Computed values

Compound; Symmetry; System; Theory; Remark; Result
Ti3MoCu2; P4/mmm; (110) surface, 6.7 Å film; DFT (LDA); -; work function 4.59 eV
Am1 F2 O2 Rb1(11-20) slab; R-3m; 4.2 Å film; DFT-HSE06; -; calculated band gap 3.26 eV
Cu7 Zn2(10-10) slab; P-62m; 6.0 Å film; MACE-MPA-0 (machine-learned potential); -; surface energy 1.11 J/m2
Cu1 Hf1 Pd1 Si2(100) slab; I-4m2; 7.5 Å film; DFT (LDA); -; work function 4.56 eV
NbWMo3; I4mm; (110) surface, 8.9 Å film; DFT-HSE06; -; calculated band gap 0.00 eV
Ca1 Ge1 Sr1; F-43m; -; PET-OMat-S+D3(BJ) (machine-learned potential); -; "longitudinal speed of sound in a polycrystal 4.171 km/s; transverse speed of sound in a polycrystal 2.435 km/s; elastic Debye temperature 250.3 K"
Mo3 V13; Amm2; -; DFT-PBEsol; -; density of states within about 0.4 eV of the Fermi level 1.356 states/eV per atom
Co3 Sn2; C2/m; point defect Cd_Sn (6-fold site), 1 in 12; DFT-r2SCAN; -; "lattice constant a 9.145 Å; lattice constant b 5.282 Å; lattice constant c 7.181 Å; mean distance from the doped site to its 6 nearest neighbours 2.717 Å; change in volume per atom -0.465 %"
Al3 Ga8(100) slab; C2/m; 12.8 Å film; r2SCAN+SOC; doubtful: it includes the strain energy of another functional's geometry; surface energy 0.58 J/m2
CdCN2; R-3m; Mo substituting for Cd, 1 in 8; DFT-HSE06; doubtful: the moment doesn't fit the electron count, so bands are partly filled on this k-mesh; "calculated widest gap near the Fermi level 2.452 eV; calculated gap between filled and empty levels 0.000 eV; net spin moment of the cell 2.748 μB; largest spin moment on one atom 2.376 μB"
Al1 In1 O3; R3c; -; DFT-r2SCAN; -; "lattice constant a 5.141 Å; lattice constant c 13.33 Å"
Cd1 In1 Li1 Se1 Te2; P1; -; DFT-PBEsol; -; volume 30.5 Å³/atom
Ge4 V1 W1; P4/mmm; -; SevenNet-l3i5 (machine-learned potential); -; lowest optical phonon at the zone centre (negative if imaginary) 92.89 cm⁻¹
CdSnPSb; I212121; Pb substituting for Sn, 1 in 8; r2SCAN0; -; "calculated widest gap near the Fermi level 1.078 eV; calculated gap between filled and empty levels 1.078 eV"
As2 Ca1 K2 Mg1; P-4m2; point defect Se_As, 1 in 8; DFT-r2SCAN; -; substitution energy -0.17 eV
Cu1 O4 S1; -; point defect N_O (1-fold site) in a sheet, 1 in 16; DFT-r2SCAN; not the ground state; "net spin moment of the cell 3 μB; largest spin moment on one atom 0.631 μB"
TiVAl2; I4/mmm; (100) surface, 7.7 Å film; DFT-PBEsol; -; work function 4.26 eV
Pd6Ag2Ge; P-62m; -; OFR2; -; density of states within about 0.4 eV of the Fermi level 0.558 states/eV per atom
As4 P1 Se3 Y8; R-3m; neutral point defect Se_As (site 2 of 2), 32-atom cell; DFT-PBEsol; -; density of states within about 0.4 eV of the Fermi level 0.309 states/eV per atom
AgAl3; P4/nmm; (100) surface, 5.7 Å film; DFT (LDA); doubtful: it includes the strain energy of another functional's geometry; surface energy 0.96 J/m2
ordered Zr0.5Ti0.5O2(110) slab; I41md; 9.4 Å film; DFT-PBEsol; -; electron affinity 4.46 eV
In2 Pt1 Sc1; C2/m; neutral point defect O_i, 32-atom cell; DFT-PBEsol; -; largest shift of a host atom 0.627 Å
Nb3Pd2; I4/mmm; -; DFT-PBEsol; -; lowest optical phonon at the zone centre (negative if imaginary) 83.81 cm⁻¹
As1 Si5 Y8; I-4; neutral point defect V_Y (site 1 of 2), 28-atom cell, from the pure elements; DFT-r2SCAN; -; formation energy 2.81 eV